CdO (P63/m), (10-10) surface, 12.3 Å film; DFT-r2SCAN; mean distance to the nearest neighbour 2.135 Å; distance between the film's outermost nuclei 9.461 Å; shortest distance between two atoms 2.081 Å
Zr3Ni4Si2 (P-62m), (10-10) surface, 10.9 Å film; DFT-r2SCAN; mean distance to the nearest neighbour 2.448 Å; distance between the film's outermost nuclei 9.496 Å; shortest distance between two atoms 2.385 Å
Mg₂Zn₃Se₅ (100) (I4̄m2), 6.1 Å film; DFT-HSE06; mean distance to the nearest neighbour 2.454 Å; distance between the film's outermost nuclei 4.372 Å; shortest distance between two atoms 2.407 Å
In₃AlN₄ (112̄0) (R3̄m), 6.4 Å film; DFT-r2SCAN; mean distance to the nearest neighbour 2.080 Å; distance between the film's outermost nuclei 4.963 Å; shortest distance between two atoms 1.850 Å
Nb₃Pd, thin (010)-oriented layer, about 9 Å thick ({110} on the underlying cubic axes), with Zr for the outermost Nb; DFT-PBEsol; mean distance to the nearest neighbour 2.749 Å; height between the outermost atoms 7.082 Å; distance from a replaced site to the nearest atom of the rest of the film 2.688 Å
RuFeP4 (P2/m), (110) surface, 12.2 Å film; DFT-r2SCAN; mean distance to the nearest neighbour 2.227 Å; distance between the film's outermost nuclei 10.50 Å; shortest distance between two atoms 2.140 Å
Nb₂RuAl₃, thin (101̄0)-oriented layer, about 13 Å thick (on the ordered crystal's own axes), with Si for the outermost Al; DFT-PBEsol; mean distance to the nearest neighbour 2.590 Å; height between the outermost atoms 11.82 Å; distance from a replaced site to the nearest atom of the rest of the film 2.372 Å
Sc3Ir2Cu (P4/mmm), (110) surface, 8.9 Å film; DFT-r2SCAN; mean distance to the nearest neighbour 2.686 Å; distance between the film's outermost nuclei 6.982 Å; shortest distance between two atoms 2.632 Å
FeN₂ (010) (Pnnm), 4.6 Å film; DFT-r2SCAN; mean distance to the nearest neighbour 1.422 Å; distance between the film's outermost nuclei 3.705 Å; shortest distance between two atoms 1.221 Å
BaIr₂Sn₂ (100) (P4/nmm), 6.8 Å film; DFT-r2SCAN; mean distance to the nearest neighbour 2.758 Å; distance between the film's outermost nuclei 4.885 Å; shortest distance between two atoms 2.555 Å
CaRu₂Ga₃ (110) (Cmcm), 18.1 Å film; DFT-r2SCAN; mean distance to the nearest neighbour 2.552 Å; distance between the film's outermost nuclei 17.90 Å; shortest distance between two atoms 2.443 Å
ScZr₄N₄ (001) (I4/m), 9.1 Å film; DFT-r2SCAN; mean distance to the nearest neighbour 2.190 Å; distance between the film's outermost nuclei 6.918 Å; shortest distance between two atoms 2.158 Å
L12 NbRh₃ (311), 3.5 Å film; DFT-r2SCAN; mean distance to the nearest neighbour 2.514 Å; distance between the film's outermost nuclei 2.323 Å; shortest distance between two atoms 2.427 Å
ScTi₂N₂ (010) (Immm), 6.2 Å film; DFT-r2SCAN; mean distance to the nearest neighbour 2.076 Å; distance between the film's outermost nuclei 4.288 Å; shortest distance between two atoms 2.004 Å
K2BC3N3 (Fdd2), (010) surface, 6.6 Å film; DFT-HSE06; mean distance to the nearest neighbour 1.565 Å; distance between the film's outermost nuclei 5.600 Å; shortest distance between two atoms 1.167 Å
TiAl (010) (Pmma), 9.7 Å film; DFT-r2SCAN; mean distance to the nearest neighbour 2.760 Å; distance between the film's outermost nuclei 7.704 Å; shortest distance between two atoms 2.739 Å
Ir7Rh2 (P-31m), (10-10) surface, 8.1 Å film; DFT-r2SCAN; mean distance to the nearest neighbour 2.596 Å; distance between the film's outermost nuclei 6.555 Å; shortest distance between two atoms 2.570 Å
FeRh₂In (110) (Fm3̄m), 4.4 Å film; DFT-r2SCAN; mean distance to the nearest neighbour 2.544 Å; distance between the film's outermost nuclei 2.859 Å; shortest distance between two atoms 2.467 Å
Pb₃SnSe₃Te (110) (P4mm), 6.3 Å film; DFT-r2SCAN; mean distance to the nearest neighbour 2.805 Å; distance between the film's outermost nuclei 3.068 Å; shortest distance between two atoms 2.779 Å
Cs₂HgF₄ (001) (I4/mmm), 7.1 Å film; DFT-HSE06; mean distance to the nearest neighbour 2.519 Å; distance between the film's outermost nuclei 4.439 Å; shortest distance between two atoms 2.220 Å
Ca2Cu2Sn (C2/c), (010) surface, 8.4 Å film; DFT-r2SCAN; mean distance to the nearest neighbour 2.677 Å; distance between the film's outermost nuclei 6.713 Å; shortest distance between two atoms 2.389 Å
Ti2VFe (P4/mmm), (110) surface, 6.2 Å film; DFT-PBEsol (remark: doubtful); mean distance to the nearest neighbour 2.476 Å; distance between the film's outermost nuclei 4.223 Å; shortest distance between two atoms 2.370 Å
Fe₂Pd₈Sb (110) (C2/m), 7.6 Å film; DFT-r2SCAN; mean distance to the nearest neighbour 2.579 Å; distance between the film's outermost nuclei 7.208 Å; shortest distance between two atoms 2.507 Å
2H-TaS₂, atomically thin sheet, 1 layer; r2SCAN+D3(BJ); mean distance to the nearest neighbour 2.470 Å; height between the outermost atoms 3.104 Å; lattice constant a 3.328 Å